Simulation summary

Formula, Case, Theory, Remark, E_a from the adsorbed reactant [eV]
CH3CH2OH(ad) → CH2CH2OH(ad) + H(ad) on EtCp/Mo(110) (EtCp precoverage 2.3 × 10¹⁴ cm⁻²), supercell area of 1.75 nm², RPBE//rev-vdW-DF2, "the reactant is unbound in this method, so this means little", 1.38
decomposition of surface-bound CH3C(O)2CHC(CH2)O to surface-bound CH3C(O)2CHC(CH)O and hydrogen adatom on Rh(100), -, optB88-vdW//rev-vdW-DF2, the same calculation in rev-vdW-DF2 missed its lab check, 0.89
(CH3)2NNH2* dissociation into N(CH3)2* and NH2* on Ir(111) with 7.8 preadsorbed CO per nm², supercell area of 1.03 nm², RPBE//rev-vdW-DF2, "the layer rearranges into a higher form than its reference, and a lower one may exist; the reactant is unbound in this method, so this means little", 0.92